Calculated properties

formula  symmetry  functional  result
Ni12Sn3Te2  C2/m, No. 12  r²SCAN  net spin moment 0.0 μB/atom
UTaO5F  P-1  r²SCAN  formation energy per atom -3.2 eV atom⁻¹